Compound, Space group, Functional, Magnetization M [μ_B/atom]
antifluorite Be2C, -, HSE06 hybrid DFT, 0.00
Cd2SiO4, Pnma, r2SCAN+rVV10, 0.00
CaAl2Br8, C2/m, r2SCAN+rVV10, 0.00
Cu2MnTe3, P21/m, r2SCAN meta-GGA, 0.58